1. the reaction Ir(CH2CHCH2)2(CH2CHCH)* → Ir(CH2CHCH2)2* + CH2CHCH* on Ir(100): r2SCAN+rVV10//rev-vdW-DF2 (remark: the same calculation in rev-vdW-DF2 missed its lab check) forward barrier E$_a$,fwd, referenced to the adsorbed reactant 0.33 eV
2. the reaction CH3OH* → CH2OH* + H* on Mo(110) precovered with 8.0 O per nm², 1.12 nm² cell: r2SCAN+rVV10//rev-vdW-DF2 (remark: the same calculation in rev-vdW-DF2 missed its lab check on clean surfaces' barriers) forward barrier E$_a$,fwd, referenced to the adsorbed reactant 1.12 eV, reverse activation energy relative to the separately adsorbed products 1.16 eV, transition-state energy relative to that on the clean surface, both referenced to the gas phase 0.32 eV